- LaFeIn5 (space group P4/mmm, No. 123), substitutional mercury impurity at the indium site (Hg_{In}) (12-fold site), 1 out of 20: HISS (remark: not the ground state; doubtful: the cells may be in different spin or electronic states, so their differences needn't come from the stated change) density of states within about 0.4 eV of the Fermi level 0.382 states/eV per atom, spin polarisation near the Fermi level 0.13 %, net spin moment of the cell 10.74 μB, largest spin moment on one atom 2.999 μB
- Mg2CdZnO4 (11-20) surface (space group P3m1, No. 156), slab thickness = 5.0 Å: HSEsol computed smallest direct gap 3.086 eV
- LaCoPdP2 (space group P4/nmm), (110) surface, 6.2 Å film: TM density of states within about 0.2 eV of the Fermi level 0.704 states/eV per atom
- TaNbRu4Co2 (space group P4/mmm, No. 123): r2SCAN density of states within about 0.4 eV of the Fermi level 1.004 states/eV per atom